formula; symmetry; system; functional; magnetic moment per atom [μ_B/atom]
manganese disulphide; P6₃mc, No. 186; (0001)-plane biaxial strain: -3.6%; optB88-vdW; 0.87
MnAl₂Mg₂S₆; C2/m, No. 12; -; r2SCAN meta-GGA; 0.45
CrIr2Ni9; P4/mmm; -; HSE06 hybrid DFT; 1.21
Ni₇Pt₂Pd₂; C2/m, No. 12; with the lattice vectors of Co₂Pt₂Ni₇; GGA-PBEsol; 0.52